DFT results

1. Ca2Ge (space group Fm-3m): r2SCAN+rVV10 E_form -0.73 eV per atom
2. GaAlAsP (space group R3m, #160): r2SCAN E_form -0.57 eV per atom
3. AgGaS2 (space group P3m1): r2SCAN E_form -0.49 eV per atom [experiment: AgGaS2 (I-42d): formation enthalpy = -302.8 kJ/mol (298 K, EMF)]
4. ZrTi3As4 (space group P3m1, #156): r2SCAN E_form -1.12 eV per atom
5. Ba3Ga3TaSi2O14 (space group P321, #150): r2SCAN E_form -2.91 eV per atom
6. Ba2SrMoO6 (space group P2_1/c, #14): r2SCAN E_form -2.88 eV per atom
7. RhInSb (space group F-43m, #216): r2SCAN E_form -0.43 eV per atom
8. Nb2Cr2C3 (space group Cmcm, #63): r2SCAN E_form -0.19 eV per atom
9. La4Ru (space group I4_1/amd, #141): r2SCAN+rVV10 E_form -0.21 eV per atom
10. YPtSb (space group F-43m, #216): r2SCAN+rVV10 E_form -1.34 eV per atom
11. MgPt2Ga2 (space group Pmmn, #59): r2SCAN E_form -0.73 eV per atom
12. Y3Pd2Au3 (space group P4/mmm, #123): r2SCAN E_form -0.88 eV per atom
13. Zr3TlO (space group Cmcm, #63): r2SCAN E_form -1.23 eV per atom
14. CaTeO4 (space group Pbcn): r2SCAN+rVV10 E_form -2.02 eV per atom
15. EuMn2O5 (space group Pbam, #55): r2SCAN E_form -2.50 eV per atom
16. Bi2Se3 (space group C2/m, #12): r2SCAN+rVV10 E_form -0.38 eV per atom [experiment: Bi2Se3 (R-3m): formation enthalpy = -33.45 kcal/mol (298 K, thermochemical measurement)]
17. ThB12 (space group Fm-3m, #225): r2SCAN+rVV10 E_form -0.27 eV per atom
18. VZn2Al (space group P4/mmm, #123), nonmagnetic calculation: r2SCAN E_form -0.20 eV per atom
19. La2Ni2Cu (space group Immm): r2SCAN+rVV10 E_form -0.24 eV per atom
20. Cs3OCl (space group Pnma, #62): r2SCAN+rVV10 E_form -1.67 eV per atom
21. Sc3O4Br (space group Pmmn, #59): r2SCAN E_form -3.41 eV per atom
22. xenotime-type ScAsO4: r2SCAN+rVV10 E_form -2.53 eV per atom
23. Ba3B2N4 (space group P212121): HSE06 E_form -1.07 eV per atom
24. Mg4HgS5 (space group Cmc2_1, #36): r2SCAN E_form -1.36 eV per atom
25. Ho3ONSe2 (space group C2/m, #12): r2SCAN E_form -2.62 eV per atom
26. Dy3Au3Bi4 (space group I-43d, #220): r2SCAN E_form -0.75 eV per atom
27. LaCuSn (space group P63/mmc): r2SCAN E_form -0.67 eV per atom
28. TiTaNb (space group Fmm2, #42): r2SCAN E_form 0.04 eV per atom
29. Y3BiS6 (space group P2_1/m, #11): r2SCAN+rVV10 E_form -1.92 eV per atom
30. KCr3S5 (space group C2/m, #12): r2SCAN E_form -1.18 eV per atom
31. Hg5Te4S (space group R3m): r2SCAN E_form -0.18 eV per atom
32. Ti3CSb (space group Cmcm, #63): r2SCAN E_form -0.77 eV per atom